First-principles data

crystal  symmetry  case  method  remark  result
tetragonal Y₅PdIn₄(1 1 0) surface  No. 123  film thickness 5.0 Å  LDA  -  work function φ 2.88 eV
tetragonal ScPt₆In  No. 123  -  vdW-DF2  -  volume per atom 18.0 Å3/atom
trigonal NaLiBe₂As₂(11-20) surface  No. 164  film thickness 7.6 Å  r²SCAN  -  valence band maximum below the vacuum level 4.60 eV
orthorhombic CaAuZn₃  No. 63  -  r²SCAN  -  volume per atom 19.2 Å3/atom
B2PSb  R3m  (11-20) surface, 3.5 Å film  LDA  doubtful: it includes the strain energy of another functional's geometry  specific surface energy 1.13 J/m2
tetragonal CaMgIn(1 0 0) surface  No. 129  film thickness 13.4 Å  rVV10  -  work function φ 3.43 eV
SrPdF6  R-3  neutral F vacancy, 32-atom cell  PBE0  -  theoretical width of the largest electronic gap close to EF 4.239 eV; theoretical highest occupied to lowest unoccupied eigenvalue gap 4.239 eV; total magnetic moment per cell 1 Bohr magnetons; largest atomic spin magnetic moment 0.633 Bohr magnetons
rhombohedral AcGaF₆  No. 166  neutral Fᵢ center, 24-atom simulation cell  HSE  -  maximum host-atom displacement 0.583 Å
tetragonal NaBaAgSnSe₄  No. 82  -  PET-MAD-S 1.6 (machine-learned potential)  -  C44 14.18 GPa; νH 0.313; aggregate compressional wave velocity VP 3.192 km/s; speed of sound (shear waves, polycrystal) 1.666 km/s; ΘD (elastic) 180.2 K
orthorhombic Sc₇Ge₂Te₂  No. 44  -  PET-OMat-S (machine-learned potential)  -  lowest optical phonon frequency at Γ (imaginary shown as negative) 81.30 cm-1
tetragonal Mg₄ScSe₅  No. 139  Ca_Mg center (site 2 of 2), 1 out of 20  r²SCAN  -  ΔE_sub -1.66 eV
rhombohedral CoRhF₆(11-20) surface  No. 148  film thickness 5.0 Å  r²SCAN  -  net magnetic moment μ 0.50 μB/atom